Simulation summary

ScMoO2 (11-20) in R-3m, d_slab = 9.1 Å / DFT (r2SCAN) (remark: doubtful: a missing or small moment may come from starting with too little spin, or none) / density of states within about 0.2 eV of the Fermi level 0.443 states/eV per atom
Au3Ag (100) in I4/mmm, d_slab = 8.1 Å / DFT (r2SCAN) (remark: doubtful) / density of states within about 0.2 eV of the Fermi level 0.326 states/eV per atom
Ag4Cu5 (001) in P-1, d_slab = 11.6 Å / DFT (r2SCAN) / density of states within about 0.2 eV of the Fermi level 0.289 states/eV per atom
AgCrTe2 (10-10) in R-3m, d_slab = 3.4 Å / r2SCAN+SOC / density of states within about 0.2 eV of the Fermi level 0.543 states/eV per atom / largest spin moment on one atom 3.732 μB / largest orbital moment on one atom, in size 0.017 μB
TiNbSi (10-10) in P-62m, d_slab = 11.7 Å / DFT (PBEsol) / density of states within about 0.2 eV of the Fermi level 0.842 states/eV per atom
HfTe in P4/nmm / rVV10 / density of states within about 0.2 eV of the Fermi level 0.689 states/eV per atom / mean Fermi velocity 3.135 10⁵ m/s
Ag5Cu2 in C2/m / hybrid DFT (HSE06) / density of states within about 0.2 eV of the Fermi level 0.229 states/eV per atom
WCo in R-3m / DFT (PBEsol) / density of states within about 0.2 eV of the Fermi level 1.088 states/eV per atom / mean Fermi velocity 4.267 10⁵ m/s / spin polarisation near the Fermi level -10.51 % / largest spin moment on one atom 0.506 μB
Tb2BiO2 (100) in I4/mmm, d_slab = 5.8 Å / DFT (PBEsol) / density of states within about 0.2 eV of the Fermi level 2.873 states/eV per atom / spin polarisation near the Fermi level -91.74 % / largest spin moment on one atom 5.817 μB
Au4CuGa, slab model of the (010) surface, ~11 Å thick ({001} of the parent tetragonal lattice), outermost Au replaced by Pd / DFT (PBEsol) (remark: doubtful) / density of states within about 0.2 eV of the Fermi level 0.509 states/eV per atom
La2Sc3 (11-20) in R-3m, d_slab = 3.4 Å / HSEsol / density of states within about 0.2 eV of the Fermi level 1.848 states/eV per atom
NiCu3 in P-6m2, (11-20) surface, 3.7 Å film / DFT (r2SCAN) / density of states within about 0.2 eV of the Fermi level 0.491 states/eV per atom / spin polarisation near the Fermi level -35.71 % / largest spin moment on one atom 0.754 μB
Nb6Mo (100) in C2/m, d_slab = 5.1 Å / DFT (r2SCAN) / density of states within about 0.2 eV of the Fermi level 1.266 states/eV per atom
FeCo4Ni7 (001) in P-1, d_slab = 12.0 Å / DFT-LDA / density of states within about 0.2 eV of the Fermi level 1.186 states/eV per atom / spin polarisation near the Fermi level -72.89 % / largest spin moment on one atom 2.716 μB
Hf2ZrRhAu2Al3 in Amm2 / DFT (PBEsol) / density of states within about 0.2 eV of the Fermi level 0.495 states/eV per atom / shear modulus (Hill average) 71.28 GPa / Young's modulus (Hill average) 185.6 GPa / Poisson's ratio (Hill average) 0.302 / longitudinal speed of sound in a polycrystal 4.826 km/s / transverse speed of sound in a polycrystal 2.571 km/s
Li2MgIn (110) in Fm-3m, d_slab = 14.1 Å / r2SCAN+SOC / density of states within about 0.2 eV of the Fermi level 0.383 states/eV per atom
V4Mo, slab model of the (0001) surface, film thickness ~9 Å, {111}-oriented with respect to the parent cubic axes, Ta in place of the outermost V / HSEsol / density of states within about 0.2 eV of the Fermi level 1.026 states/eV per atom
PtNiAl2, slab model of the (110) surface, thickness ~8 Å, Ga replacing the outermost Al atoms / HSEsol (remark: doubtful) / density of states within about 0.2 eV of the Fermi level 0.332 states/eV per atom
V5Ru2 in C2/m / DFT-LDA / density of states within about 0.2 eV of the Fermi level 0.674 states/eV per atom
ScIrCoGa (110) in F-43m, d_slab = 8.6 Å / DFT (PBEsol) / density of states within about 0.2 eV of the Fermi level 0.710 states/eV per atom
Ti6C2N (100) in P42/mnm, d_slab = 9.9 Å / DFT (r2SCAN) / density of states within about 0.2 eV of the Fermi level 0.613 states/eV per atom
Ti2W (110) in I4/mmm, d_slab = 6.8 Å / hybrid DFT (HSE06) / density of states within about 0.2 eV of the Fermi level 1.139 states/eV per atom
YPo (001) in Fm-3m, d_slab = 15.6 Å / DFT-LDA / density of states within about 0.2 eV of the Fermi level 0.467 states/eV per atom
Zr6Ru5Pd in Immm, (001) surface, 6.9 Å film / hybrid DFT (HSE06) / density of states within about 0.2 eV of the Fermi level 0.542 states/eV per atom